Simulation summary

Crystal  Space group  Case  Functional  Remark  Result
tetragonal Nb4N3  I4/mmm, No. 139  Zn(Nb) defect, most stable of the symmetry-inequivalent sites  optB86b-vdW on r2SCAN geometries  not checked against measurements  solution energy of Zn relative to bulk Zn and bulk Nb 2.30 eV
single interstitial Mg atom in a-ZrB2  -  relaxed from the largest voids, site-averaged  RPBE on r2SCAN geometries  not checked against measurements; a learned potential made the glass  insertion energy relative to bulk Mg 1.21 eV
trigonal Ta2N  P-31m, No. 162  Cr(i) defect  optB86b-vdW on r2SCAN geometries  not checked against measurements; it pushes an atom of N off its site  heat of solution of Cr from bulk chromium 6.06 eV
orthorhombic MoN  Pnma, No. 62  La(Mo) defect  r²SCAN  not checked against measurements; the perfect host can distort, which makes this less sure  solution energy of La relative to bulk La and bulk Mo 1.93 eV
an extra Cr atom in hydrogenated amorphous silicon carbonitride (SiCN:H) with 39% H  -  charge +2, Fermi level at mid-gap, mean over cells' lowest sites  PBEsol on r2SCAN geometries  not checked against measurements; the glass is a bond-switching model; the glass settled further in some cells  insertion energy relative to bulk Cr 3.79 eV; dissolution energy with respect to a free Cr atom -0.96 eV
Ag interstitial in hydrogenated amorphous silicon carbonitride (a-SiCN:H, 39 at.% H)  -  charge state -1, E_F at midgap, averaged over the lowest-energy site of each cell  PBEsol on r2SCAN geometries  not checked against measurements; the glass is a bond-switching model  insertion energy relative to bulk Ag 2.01 eV; dissolution energy with respect to a free Ag atom -1.08 eV
cubic CoSi2  Fm-3m, No. 225  Y(Co) defect  RPBE on r2SCAN geometries  not checked against measurements  solution energy of Y relative to bulk Y and bulk Co 3.73 eV
cubic Mo3Al  Pm-3n, No. 223  Pd(Al) defect, Δμ_i ≤ 0 and vacancy E_f ≥ 0 as the only bounds on the rich limits, no limits from other compounds  optB86b-vdW on r2SCAN geometries  not checked against measurements  dissolution energy of Pd from bulk Pd (Mo-rich) 0.34 eV; dissolution energy of Pd from bulk Pd (Al-rich) 1.25 eV
hexagonal Ta5N6  P63/mcm, No. 193  Zn(i) defect  r²SCAN  not checked against measurements; the ideal crystal is unstable in this method  heat of solution of Zn from bulk zinc 2.44 eV
single interstitial Sn atom in a-Ir45Ta55  -  relaxed from the largest voids, site-averaged  r²SCAN  not checked against measurements; a learned potential made the glass  insertion energy relative to bulk Sn 0.84 eV
hexagonal TiB2  P6/mmm, No. 191  Re(Ti) defect, Δμ_i ≤ 0 and vacancy E_f ≥ 0 as the only bounds on the rich limits, no limits from other compounds  optB86b-vdW on r2SCAN geometries  not checked against measurements; may not be converged with the cell's size  dissolution energy of Re from bulk Re (Ti-rich) 3.17 eV; dissolution energy of Re from bulk Re (B-rich) -0.12 eV
cubic RuTi  Pm-3m, No. 221  K(Ru) defect  optB86b-vdW on r2SCAN geometries  not checked against measurements  solution energy of K relative to bulk K and bulk Ru 7.18 eV
cubic Ni3Si  Pm-3m, No. 221  Fe(Ni) defect, Δμ_i ≤ 0 and vacancy E_f ≥ 0 as the only bounds on the rich limits, no limits from other compounds  r²SCAN  not checked against measurements  dissolution energy of Fe from bulk Fe (Ni-rich) 0.54 eV; dissolution energy of Fe from bulk Fe (Si-rich) -0.04 eV
cubic RuSi  Pm-3m, No. 221  Cu(Ru) defect, Δμ_i ≤ 0 and vacancy E_f ≥ 0 as the only bounds on the rich limits, no limits from other compounds  r²SCAN  not checked against measurements  dissolution energy of Cu from bulk Cu (Ru-rich) 1.63 eV; dissolution energy of Cu from bulk Cu (Si-rich) 1.36 eV
TiSi2  Cmcm  interstitial Pt  RPBE on r2SCAN geometries  not checked against measurements  heat of solution of Pt from bulk platinum 1.11 eV
tetragonal Ti2CN  I41/amd, No. 141  Os(i) defect, ordered phase of the alloy  optB86b-vdW on r2SCAN geometries  not checked against measurements  heat of solution of Os from bulk osmium 9.93 eV
hexagonal VN  P-6m2, No. 187  Ag(V) defect, Δμ_i ≤ 0 and vacancy E_f ≥ 0 as the only bounds on the rich limits, no limits from other compounds  RPBE on r2SCAN geometries  not checked against measurements  dissolution energy of Ag from bulk Ag (V-rich) 6.58 eV; dissolution energy of Ag from bulk Ag (N-rich) 4.63 eV
WN  Pm-3m  Br trapped at a vacancy of N, Br next to 4 W and 8 N, including the vacancy's formation, Br taken from HBr with release of H2, removed N referred to the pure element  r2SCAN+rVV10 on rescaled r2SCAN geometries  not checked against measurements; the small cell strains the trapped impurity, raising its energy  heat of solution without zero-point correction 5.92 eV; dissolution energy with r2SCAN zero-point correction 5.94 eV
Ni2Si  Pnma  La on Ni's site, the lowest of the inequivalent sites, rich limits set by the pure elements or spontaneous vacancies, ignoring other compounds  PBEsol on r2SCAN geometries  not checked against measurements  dissolution energy of La from bulk La (Ni-rich) 4.40 eV; dissolution energy of La from bulk La (Si-rich) 3.46 eV
orthorhombic TiSi  Pnma, No. 62  Bi(Ti) defect, Δμ_i ≤ 0 and vacancy E_f ≥ 0 as the only bounds on the rich limits, no limits from other compounds  PBEsol on r2SCAN geometries  not checked against measurements  dissolution energy of Bi from bulk Bi (Ti-rich) 5.62 eV; dissolution energy of Bi from bulk Bi (Si-rich) 3.91 eV
tetragonal Mo2N  I41/amd, No. 141  Pd(i) defect  PBEsol on r2SCAN geometries  not checked against measurements; the host's order may not be its lowest; the perfect host can distort, which makes this less sure; a lower, disordered structure isn't counted  heat of solution of Pd from bulk palladium 4.21 eV
single interstitial Mo atom in a-SrTiO3  -  charge state +4, E_F at midgap, averaged over the lowest-energy site of each cell  r²SCAN  not checked against measurements; a learned potential made the glass  insertion energy relative to bulk Mo -0.91 eV; dissolution energy with respect to a free Mo atom -6.53 eV
Pd2Si  P-62m  Co on Si's site, the lowest of the inequivalent sites  optB86b-vdW on r2SCAN geometries  not checked against measurements  solution energy of Co relative to bulk Co and bulk Si 2.62 eV
tetragonal MoSi2  I4/mmm, No. 139  K(Mo) defect  optB86b-vdW on r2SCAN geometries  not checked against measurements; may not be converged with the cell's size  solution energy of K relative to bulk K and bulk Mo 7.99 eV